We ran r2SCAN + SOC on holes in orthorhombic ordered In₀.₅Al₀.₅N (#33) and found that its Seebeck coefficient (1e+18 cm⁻³ doping, 600 K) is 773 μV K⁻¹, its Seebeck coefficient (1e+19 cm⁻³ doping, 600 K) is 575 μV K⁻¹, its Seebeck coefficient (1e+20 cm⁻³ doping, 600 K) is 378 μV K⁻¹ and its Seebeck coefficient (1e+21 cm⁻³ doping, 600 K) is 192 μV K⁻¹.

We ran r2SCAN + SOC on holes in orthorhombic strontium bismuth niobate and found that its Seebeck coefficient (1e+18 cm⁻³ doping, 600 K) is 802 μV K⁻¹, its Seebeck coefficient (1e+19 cm⁻³ doping, 600 K) is 604 μV K⁻¹, its Seebeck coefficient (1e+20 cm⁻³ doping, 600 K) is 406 μV K⁻¹ and its Seebeck coefficient (1e+21 cm⁻³ doping, 600 K) is 213 μV K⁻¹.

We ran HSE06 + SOC on mobile electrons in triclinic TeSe (#1) and found that its Seebeck coefficient (1e+18 cm⁻³ doping, 600 K) is -457 μV K⁻¹, its Seebeck coefficient (1e+19 cm⁻³ doping, 600 K) is -273 μV K⁻¹, its Seebeck coefficient (1e+20 cm⁻³ doping, 600 K) is -147 μV K⁻¹ and its Seebeck coefficient (1e+21 cm⁻³ doping, 600 K) is -88 μV K⁻¹.

When mobile electrons in L11 silver antimony telluride is calculated with r2SCAN + SOC (remark: The undoped crystal's own electrons and holes change the coefficient by 10 μV/K or more up to 10²⁰ per cm³ at 300 K, up to 10²¹ at 600 K and up to 10²¹ at 900 K, and the second set's often at heavier doping and lower temperature too. Those values, of which some even have their sign reversed, hang on the overlap, and on giving electrons and holes the same relaxation time. r2SCAN can close a real gap. HSE06 gives these bands no gap), the Seebeck coefficient (1e+18 cm⁻³ doping, 600 K) is 23 μV K⁻¹, the Seebeck coefficient (1e+19 cm⁻³ doping, 600 K) is 23 μV K⁻¹, the Seebeck coefficient (1e+20 cm⁻³ doping, 600 K) is 20 μV K⁻¹ and the Seebeck coefficient (1e+21 cm⁻³ doping, 600 K) is -31 μV K⁻¹.

When holes in AgIn5Te8 (P-42m) is calculated with r2SCAN + SOC (remark: The undoped crystal's own electrons and holes change the coefficient by 10 μV/K or more up to 10¹⁸ per cm³ at 600 K and up to 10¹⁹ at 900 K, and the second set's often at heavier doping and lower temperature too. Those values, of which some even have their sign reversed, hang on the gap, and on giving electrons and holes the same relaxation time. r2SCAN usually makes a gap too narrow. HSE06 gives these bands a gap of 0.90 eV), the Seebeck coefficient (1e+18 cm⁻³ doping, 600 K) is 607 μV K⁻¹, the Seebeck coefficient (1e+19 cm⁻³ doping, 600 K) is 437 μV K⁻¹, the Seebeck coefficient (1e+20 cm⁻³ doping, 600 K) is 268 μV K⁻¹ and the Seebeck coefficient (1e+21 cm⁻³ doping, 600 K) is 110 μV K⁻¹.

We ran HSE06 + SOC on holes in triclinic YPSe₂S₂ (#2) and found that its Seebeck coefficient (1e+18 cm⁻³ doping, 600 K) is 710 μV K⁻¹, its Seebeck coefficient (1e+19 cm⁻³ doping, 600 K) is 512 μV K⁻¹, its Seebeck coefficient (1e+20 cm⁻³ doping, 600 K) is 316 μV K⁻¹ and its Seebeck coefficient (1e+21 cm⁻³ doping, 600 K) is 129 μV K⁻¹.

When mobile electrons in orthorhombic Ca₃LaP₂N (#71) is calculated with r2SCAN + SOC (remark: The undoped crystal's own electrons and holes change the coefficient by 10 μV/K or more up to 10¹⁸ per cm³ at 900 K, and the second set's often at heavier doping and lower temperature too. Those values hang on the gap, and on giving electrons and holes the same relaxation time. r2SCAN usually makes a gap too narrow. HSE06 gives these bands a gap of 1.41 eV), the Seebeck coefficient (1e+18 cm⁻³ doping, 600 K) is -489 μV K⁻¹, the Seebeck coefficient (1e+19 cm⁻³ doping, 600 K) is -295 μV K⁻¹, the Seebeck coefficient (1e+20 cm⁻³ doping, 600 K) is -128 μV K⁻¹ and the Seebeck coefficient (1e+21 cm⁻³ doping, 600 K) is -58 μV K⁻¹.

We ran r2SCAN + SOC on mobile electrons in rhombohedral ordered GeTe₀.₈₇₅Se₀.₁₂₅ (#160) (remark: The undoped crystal's own electrons and holes change the coefficient by 10 μV/K or more up to 10¹⁹ per cm³ at 600 K and up to 10¹⁹ at 900 K, and the second set's often at heavier doping and lower temperature too. Those values, of which some even have their sign reversed, hang on the gap, and on giving electrons and holes the same relaxation time. r2SCAN usually makes a gap too narrow. HSE06 gives these bands a gap of 0.52 eV) and found that its Seebeck coefficient (1e+18 cm⁻³ doping, 600 K) is -99 μV K⁻¹, its Seebeck coefficient (1e+19 cm⁻³ doping, 600 K) is -270 μV K⁻¹, its Seebeck coefficient (1e+20 cm⁻³ doping, 600 K) is -168 μV K⁻¹ and its Seebeck coefficient (1e+21 cm⁻³ doping, 600 K) is -113 μV K⁻¹.